{"formula": "gallium phosphide (GaP)", "case": "ruthenium on the gallium site (Ru(Ga)), charge -1, spin 1, about C3v symmetry, nucleus: Ru with 4 P at 2.27 to 2.32 Å, part of the defect and with the most spin", "xc": "DD-PBE0 on HSE06 geometries", "remark": "not checked against measurements; the ground state is unsure", "quadrupole coupling eQVzz/h of ¹⁰¹Ru [MHz]": 179}